DFT results

We ran hybrid DFT (HSE06) on trigonal Hf4Si2CP [P-3m1] and found that its K0 is 156 GPa.

When monoclinic AgGe2Te3 [C2/m] (C2/m order) is calculated with MACE-MPA-0 (machine-learned potential), the K0 is 48 GPa.

We ran hybrid DFT (HSE06) on hexagonal Al2ZnB6 [P6/mmm] (on the lattice of MgAl2B6) and found that its K0 is 191 GPa.

We ran PET-MAD-S 1.6 (machine-learned potential) on trigonal Bi2Mg7 [P-31m] and found that its K0 is 44 GPa.

We ran DFT (PBEsol) on trigonal Na2KCl3 [P-3m1] and found that its K0 is 23 GPa.

We ran DFT (PBEsol) on Li2CuCl3 [I4/mmm] and found that its K0 is 46 GPa.

When Kr [P63/mmc] is calculated with rVV10, the K0 is 6 GPa. When Kr (fcc, Fm-3m) is measured, the bulk modulus is 3.5 GPa (low temperature).

When tetragonal CuAuPtFe [I-4m2] is calculated with MACE-MPA-0 (machine-learned potential), the K0 is 173 GPa.